DFT results

We ran r²SCAN+SOC on a neutral interstitial H atom (H(i)) in intermetallic TiTaW2 (space group P4mm) (32-site supercell, all Δμ = 0 relative to the elemental phases) (remark: doubtful: it includes the strain energy of another functional's geometry) and found that its formation energy is -0.65 eV.
When a neutral interstitial H atom (H(i)) in rubidium manganese fluoride Rb2MnF5 (space group P4/mmm) (32-site supercell, all Δμ = 0 relative to the elemental phases) is calculated with r²SCAN+rVV10, the formation energy is 0.56 eV.
When a neutral Cu monovacancy (V(Cu)) in intermetallic Ca4CuGa (space group I422) (24-site supercell, all Δμ = 0 relative to the elemental phases) is calculated with r2SCAN, the formation energy is 0.21 eV.
We ran HSE06 on a neutral Sb vacancy in In3AlAs3Sb (space group Pmm2) (32-atom cell, from the pure elements) (remark: doubtful: it includes the strain energy of another functional's geometry) and found that its formation energy is 3.36 eV.
When a neutral As monovacancy (V(As)) in GaBAs2 (space group I-42d) (64-site supercell, all Δμ = 0 relative to the elemental phases) is calculated with SevenNet-l3i5 (machine-learned potential), the formation energy is 2.35 eV.
When a neutral Si monovacancy (V(Si)) in titanium platinum silicide TiPtSi (space group P6_3mc) (36-site supercell, all Δμ = 0 relative to the elemental phases) is calculated with HSE06 (remark: doubtful: it includes the strain energy of another functional's geometry), the formation energy is 3.31 eV.
When neutral In on the Ga site (In(Ga)) (next to 2 As and 2 Sb) in In5Ga2AsSb6 (space group P1) (28-site supercell, all Δμ = 0 relative to the elemental phases) is calculated with r²SCAN+D3(BJ)-ATM+SOC (remark: doubtful: it includes the strain energy of another functional's geometry), the formation energy is -0.23 eV.
We ran r²SCAN+SOC on a neutral Pt monovacancy (V(Pt)) (4-fold site) in intermetallic Sr2IrPt3Al4 (space group P-4m2) (30-site supercell, all Δμ = 0 relative to the elemental phases) (remark: doubtful: it includes the strain energy of another functional's geometry) and found that its formation energy is 2.50 eV.
We ran MS0 on a neutral native Zr interstitial (Zr(i)) in ordered Hf0.5Zr0.5S0.75Se1.25 (space group P1) (48-site supercell, all Δμ = 0 relative to the elemental phases) (remark: doubtful: it includes the strain energy of another functional's geometry) and found that its formation energy is -1.49 eV.
We ran r2SCAN on a neutral B monovacancy (V(B)) (site 1 of 2) in ordered In0.5Al0.5BN2 (space group Pm) (32-site supercell, all Δμ = 0 relative to the elemental phases) and found that its formation energy is 6.43 eV.
When a neutral In interstitial in InGa3Se4Te2 (space group Cm) (30-atom cell, from the pure elements) is calculated with PBEsol, the formation energy is 1.36 eV.
When a neutral Ca monovacancy (V(Ca)) (site 2 of 3) in calcium yttrium sulfide Ca5Y3S8 (space group R-3m) (32-site supercell, all Δμ = 0 relative to the elemental phases) is calculated with HSE06 (remark: doubtful: it includes the strain energy of another functional's geometry), the formation energy is 1.70 eV.
We ran r²SCAN+D3(BJ) on a neutral S vacancy (site 5 of 5) in MgZn7S5Se3 (space group Cm) (32-atom cell, from the pure elements) and found that its formation energy is 4.32 eV.
When a neutral Te monovacancy (V(Te)) (site 5 of 5) in Sb6STe8 (space group Cm) (30-site supercell, all Δμ = 0 relative to the elemental phases) is calculated with r²SCAN+D3(BJ), the formation energy is 1.54 eV.
We ran r2SCAN on neutral Ni on the Mg site (Ni(Mg)) in intermetallic MgPrNi4 (space group F-43m) (24-site supercell, all Δμ = 0 relative to the elemental phases) (remark: doubtful) and found that its formation energy is 0.65 eV.
We ran HSE06 on a neutral Al monovacancy (V(Al)) (next to 3 P and 1 Sb) in ordered AlP0.5Sb0.5 (space group R3m) (72-site supercell, all Δμ = 0 relative to the elemental phases) (remark: doubtful: it includes the strain energy of another functional's geometry) and found that its formation energy is 3.49 eV.
We ran r²SCAN+D4 on a neutral As-on-P antisite (site 6 of 6) in GaAl6P6As (space group R3m) (42-atom cell, from the pure elements) (remark: doubtful: it includes the strain energy of another functional's geometry) and found that its formation energy is 0.25 eV.
We ran r2SCAN on a neutral P vacancy in CrPd5P (space group P4/mmm) (28-atom cell, from the pure elements) and found that its formation energy is 3.23 eV.
When a neutral Pd monovacancy (V(Pd)) (site 2 of 4) in intermetallic Hf2MnPd9 (space group P4/mmm) (24-site supercell, all Δμ = 0 relative to the elemental phases) is calculated with PBEsol, the formation energy is 2.24 eV.
When a neutral F monovacancy (V(F)) (site 3 of 3) in potassium iron silver fluoride KFeAgF6 (space group C2) (27-site supercell, all Δμ = 0 relative to the elemental phases) is calculated with PBEsol, the formation energy is 2.19 eV.
When a neutral In monovacancy (V(In)) (site 2 of 4) in ordered In0.5Ga0.5S0.125Se0.875 (space group Cm) (48-site supercell, all Δμ = 0 relative to the elemental phases) is calculated with HSE06+D3(BJ) (remark: doubtful: it includes the strain energy of another functional's geometry), the formation energy is 2.87 eV.
When a neutral Pd monovacancy (V(Pd)) (site 1 of 3) in palladium nickel selenide PdNi2Se2 (space group C2/m) (40-site supercell, all Δμ = 0 relative to the elemental phases) is calculated with r2SCAN, the formation energy is 0.60 eV.
We ran HSE06 on a neutral native O interstitial (O(i)) in ScSi2TaO8 (space group I-4) (24-site supercell, all Δμ = 0 relative to the elemental phases) (remark: doubtful: it includes the strain energy of another functional's geometry) and found that its formation energy is 3.02 eV.
When neutral Cu on the Ni site (Cu(Ni)) (site 1 of 2) in intermetallic Ni2CuAl3 (space group P2_1/m) (24-site supercell, all Δμ = 0 relative to the elemental phases) is calculated with TM (remark: doubtful: it includes the strain energy of another functional's geometry), the formation energy is 0.94 eV.
When neutral Mo on the Al site (Mo(Al)) (next to 4 Al, 2 Mo, 2 Nb and 4 Ni) in intermetallic NbMoNi2Al4 (space group P-4m2) (32-site supercell, all Δμ = 0 relative to the elemental phases) is calculated with r2SCAN, the formation energy is 0.82 eV.
When neutral Nb on the Au site (Nb(Au)) in intermetallic Nb2Ru2Au (space group P4/mbm) (30-site supercell, all Δμ = 0 relative to the elemental phases) is calculated with r²SCAN+SOC (remark: doubtful: it includes the strain energy of another functional's geometry), the formation energy is 0.52 eV.
When neutral Si on the Ge site (Si(Ge)) (site 14 of 15) in ordered Ge0.9375Si0.0625 (space group Cm) (supercell of 64 atoms, under germanium-rich conditions) is calculated with PBEsol (remark: doubtful: it relaxed to a cell whose proportions differ from the given one's by over 8%), the formation energy is -0.20 eV.
We ran PBEsol on a neutral Nb monovacancy (V(Nb)) (next to 6 Mn, 6 Nb and 2 Ru) in intermetallic Nb6Mn5Ru (space group Immm) (24-site supercell, all Δμ = 0 relative to the elemental phases) and found that its formation energy is 3.28 eV.
We ran BEEF-vdW on a neutral Au monovacancy (V(Au)) in Heusler GdAu2In (32-site supercell, all Δμ = 0 relative to the elemental phases) (remark: doubtful: it includes the strain energy of another functional's geometry) and found that its formation energy is 0.76 eV.
We ran PET-OMat-S (machine-learned potential) on neutral W on the Se site (W(Se)) (site 4 of 7) in ordered W0.75Mo0.25S0.25Se1.75 (space group Pm) (24-site supercell, all Δμ = 0 relative to the elemental phases) (remark: doubtful: it includes the strain energy of another functional's geometry) and found that its formation energy is 5.29 eV.
When a neutral Pd-on-Ga antisite in TaPd9Ga2 (space group P4/mmm) (48-atom cell, from the pure elements) is calculated with PET-OMAD-S (machine-learned potential), the formation energy is 2.05 eV.
We ran SevenNet-0 (machine-learned potential) on a neutral native S interstitial (S(i)) in ordered PbS0.25Se0.75 (space group Pmm2) (32-site supercell, all Δμ = 0 relative to the elemental phases) (remark: doubtful: it includes the strain energy of another functional's geometry) and found that its formation energy is 1.32 eV.